First-principles data

r2SCAN-D4//ωB97X-D3(BJ) predicts that gaseous Bi(vinyl)2 (name: divinylbismuth) (remark: not checked against measurements) has a vertical ionization energy of 7.03 eV, an adiabatic ionization energy of 7.05 eV, an EA_v of 1.12 eV, an adiabatic electron affinity (AEA) of 1.25 eV and an anion VDE of 1.23 eV.
B2GP-PLYP-D3(BJ)//ωB97X-D3(BJ) gives gaseous CF3COF (name: trifluoroacetyl fluoride) a vertical ionization energy of 13.11 eV, an adiabatic ionization energy of 12.28 eV and an adiabatic electron affinity (AEA) of 0.51 eV.
r2SCAN-D4//ωB97X-D3(BJ) gives gaseous BCl(PH3) (name: chloro(phosphine)boron) (remark: not checked against measurements; a ground state's spin is unsure; the neutral has a lower form) a vertical ionization energy of 8.63 eV, an adiabatic ionization energy of 6.62 eV and an AEA with rearrangement upon electron attachment of 3.43 eV.
B2GP-PLYP-D3(BJ)//ωB97X-D3(BJ) gives gaseous pyrimidine a vertical ionization energy of 9.67 eV.
CCSD(T)//ωB97X-D3(BJ) predicts that gaseous Ru(C2H4) (name: (ethylene)ruthenium) (remark: not checked against measurements) has a vertical ionization energy of 6.90 eV, an adiabatic ionization energy of 6.81 eV, an EA_v of 0.55 eV, an adiabatic electron affinity (AEA) of 0.57 eV and an anion VDE of 0.55 eV.
r2SCAN-D4//ωB97X-D3(BJ) predicts that gaseous Ru(NMe2) (name: (dimethylamido)ruthenium) (remark: not checked against measurements; not a one-electron transition, so may not be a spectrum's first strong band) has a vertical ionization energy of 6.72 eV.
ωB97M-V//ωB97X-D3(BJ) gives gaseous ZnClI (name: chloroiodozinc) a vertical ionization energy of 10.05 eV.
ωB97M-V//ωB97X-D3(BJ) gives gaseous OsO2Cl2 (name: dichlorodioxoosmium) (remark: not checked against measurements) a vertical ionization energy of 10.23 eV, an adiabatic ionization energy of 9.90 eV, an EA_v of 2.51 eV and an adiabatic electron affinity (AEA) of 2.94 eV.
PBE0-D3(BJ)//ωB97X-D3(BJ) predicts that gaseous MgEt(OH) (name: ethyl(hydroxo)magnesium) (remark: not checked against measurements) has a vertical ionization energy of 8.88 eV, an adiabatic ionization energy of 8.15 eV, an adiabatic electron affinity (AEA) of 0.31 eV and an anion VDE of 0.74 eV.
r2SCAN-D4//ωB97X-D3(BJ) predicts that gaseous SiH3(dmp) (name: (3-dimethylaminopropyl)silane) (remark: not checked against measurements) has a vertical ionization energy of 8.02 eV and an adiabatic ionization potential with rearrangement of the cation of 7.49 eV.
B2GP-PLYP-D3(BJ)//ωB97X-D3(BJ) predicts that gaseous SeF2 (name: selenium difluoride) (remark: not checked against measurements) has a vertical ionization energy of 9.96 eV, an adiabatic ionization energy of 9.81 eV, an EA_v of 0.18 eV and an anion VDE of 3.22 eV.
CCSD(T)//ωB97X-D3(BJ) predicts that gaseous FeF2(CO) (name: carbonyldifluoroiron) (remark: not checked against measurements) has a vertical ionization energy of 9.95 eV, an adiabatic ionization energy of 9.69 eV, an EA_v of 0.58 eV, an adiabatic electron affinity (AEA) of 1.64 eV and an anion VDE of 2.55 eV.